Calculated properties

At the DFT-r2SCAN level, Hg7K2 (space group P-3m1) shows a closest Hg–Hg contact distance of 3.03 Å and a minimum potassium–mercury bond distance d_min of 3.61 Å.
At the r2SCAN+U level, NiO24P6Zr4 (space group Pc) shows a μ0M of 0.047 T.
According to DFT-r2SCAN, MnSi2Zr (space group Immm) has a ΔEf of -0.65 eV/atom.
At the DFT-r2SCAN level, AlGe2Y2 (space group P4/mbm) shows a ΔEf of -0.80 eV/atom.
At the DFT-r2SCAN level, Mg5Au3 (space group I4/mcm) shows a compression modulus of 76 GPa.
At the DFT-r2SCAN level, FeSSe (space group P2/m) shows an energy separation between the two highest valence bands of 0.24 eV.
According to r2SCAN+rVV10, CaGeTe2 (space group Pm) has an elastic modulus c44 of 10.7 GPa, an elastic modulus c55 of 10.3 GPa, an elastic modulus c66 of 33.4 GPa, an elastic modulus c15 of 1.1 GPa, an elastic modulus c25 of 0.9 GPa and an elastic modulus c35 of -0.5 GPa.
According to r2SCAN+rVV10, LiPaSe4Y (space group Imma) has a conduction-band effective mass of 1.20 m_0.
At the DFT-r2SCAN level, Ag3Ca2 (space group Cmce) shows a D(EF) of 0.45 per eV per atom.
According to DFT-r2SCAN, Ni4Y3Zn4 (space group Immm) has a spectral reflectance R(λ) at 450 nm of 61 %, a spectral reflectance R(λ) at 550 nm of 64 %, a spectral reflectance R(λ) at 633 nm of 63 % and a spectral reflectance R(λ) at 650 nm of 64 %.
According to r2SCAN+rVV10, AuCsHgSe2 (space group Cmme) has a mean atomic volume of 30.6 Å³ per atom.
At the r2SCAN+rVV10 level, Rb2KInCl4 (space group P2/m) shows a mean atomic volume of 33.0 Å³ per atom.
According to r2SCAN+rVV10, C11H24BrNO2 (space group P-1) has a principal EFG component Vzz at the N site of 0.68 ×10²¹ V/m², an EFG asymmetry (N) of 0.46, a modulus of the nitrogen nuclear quadrupole coupling e²Qq/h of 0.336 MHz, a highest ν_NQR(N) of 0.290 MHz, a principal EFG component Vzz at the Br site of 6.40 ×10²¹ V/m² and an EFG asymmetry (Br) of 0.19.
According to DFT-r2SCAN, Au3Ga7La (space group R-3c) has a ΔEf of -0.44 eV/atom.
According to DFT-r2SCAN, Fe2PtW (space group P4/mmm) has a real permittivity ε′ at 633 nm of -4.5 and an imaginary permittivity ε″ at 633 nm of 28.
At the DFT-r2SCAN level, In4Sn4Sr (space group P4_2/nmc) shows a real permittivity ε′ at 633 nm of -26 and an imaginary permittivity ε″ at 633 nm of 35.
According to r2SCAN+rVV10, K2AgSbS4 (space group Pnn2) has a modulus of elasticity in shear of 13.1 GPa, an elastic modulus (E) of 33.7 GPa, a Poisson's ratio of 0.28, a ρ of 3.44 g/cm3, a modulus of hydrostatic compression of 25.6 GPa and a Ranganathan–Ostoja-Starzewski anisotropy index of 0.18.
At the DFT-r2SCAN level, Ag8Pd (space group I4/mmm) shows a mean atomic volume of 17.0 Å³ per atom.
At the DFT-r2SCAN level, B3CrFe (space group Cmcm) shows a modulus of elasticity in shear of 195 GPa, an elastic modulus (E) of 463 GPa, a Poisson's ratio of 0.18, a ρ of 5.94 g/cm3, a modulus of hydrostatic compression of 241 GPa and a Ranganathan–Ostoja-Starzewski anisotropy index of 0.15.
According to DFT-r2SCAN, skutterudite EuFe4Sb12 has a modulus of elasticity in shear of 56.5 GPa, an elastic modulus (E) of 135 GPa, a Poisson's ratio of 0.19, a ρ of 7.83 g/cm3, a modulus of hydrostatic compression of 73.4 GPa and a Ranganathan–Ostoja-Starzewski anisotropy index of 0.32.
At the r2SCAN+U level, CoSeO3·2H2O (space group P2_1/c) shows a net magnetic moment μ of 0.00 μB per atom.
According to DFT-r2SCAN, YGa2Al2 (space group I4/mmm) has an unscreened free-carrier plasma energy ħω_p of 5.75 eV, a lowest unscreened intraband plasma energy over electric-field directions of 5.36 eV, an energy of the lowest-lying plasmon of 14.32 eV, a localised surface plasmon Q factor (−ε1/ε2) for 633 nm light of 0.21, a solar absorptance of an opaque sample of 36 % and a fraction of daylight transmitted by a 10-nm-thick film of 19 %.
At the DFT-r2SCAN level, Mg6Rh5In (space group Immm) (remark: metallic, and in good metals electrons carry most of the heat) shows a B/G of 1.97, a longitudinal speed of sound of 5.24 km s⁻¹, a sound velocity vT (shear mode) of 2.88 km s⁻¹, an average sound velocity of 3.21 km s⁻¹, a Debye characteristic temperature of 384 K and a minimal lattice thermal conductivity (k_min) of 0.98 W m⁻¹ K⁻¹.
According to DFT-r2SCAN, CuMgPtZn (space group I-4m2) has a modulus of elasticity in shear of 42.0 GPa, an elastic modulus (E) of 114 GPa, a Poisson's ratio of 0.36, a ρ of 10.2 g/cm3, a modulus of hydrostatic compression of 131 GPa and a Ranganathan–Ostoja-Starzewski anisotropy index of 2.7.